- PbMgSeTe in R3m: GGA-PBEsol (remark: doubtful) mean electronic relative permittivity 13.21, mean lattice thermal conductivity at 300 K 1.389 W/(m K), lattice thermal conductivity across the c axis at 300 K 1.275 W/(m K), lattice thermal conductivity along the c axis at 300 K 1.617 W/(m K), mean lattice thermal conductivity at 300 K with a single isotope of each element 1.395 W/(m K), long-wavelength refractive index (mean over directions) 3.634
- ordered Hf0.5Zr0.5O2 in P-4m2, applied [001]–[110] shear of +3%: r2SCAN meta-GGA (remark: without LO-TO splitting) top optical phonon 668 cm⁻¹